Simulation summary

crystal	method	remark	atomic adsorption energy with respect to the isolated atom (negative means binding) [eV]
single Sb adatom on the Rh(100) surface	r2SCAN+rVV10	not checked against measurements; the program warned about an electronic state	-5.532
isolated W adatom on Al(111) whose top layer contains Pb at a fraction of 1/4	r2SCAN+rVV10	this method missed its lab check on metal adatoms; the adatom is metastable, as it's lower once it enters or rearranges the surface; the added element's arrangement is assumed	-4.772
Ru/Rh(2 ML)/Cu(111) (single adatom, pseudomorphic film)	RPBE	the same calculation in r2SCAN+rVV10 missed its lab check on metal adatoms; the adatom is metastable, as it's lower once it enters or rearranges the surface; the adatom is partly embedded, or the surface buckles under it; probably depends on the cell's size; functionals disagree on its spin; the added element's arrangement is assumed	-3.926
a single Ge adatom on Mo(100)	r2SCAN+rVV10	not checked against measurements; the slab's magnetism may be an artefact	-6.287
a single Ru adatom on Pt(111) under 3% of biaxial tension	r2SCAN+rVV10	this method missed its lab check on metal adatoms; the slab's magnetism may be an artefact	-5.197
Ni/Ru(0001) (single adatom, 3% biaxial tensile strain)	r2SCAN+rVV10	this method missed its lab check on metal adatoms	-4.238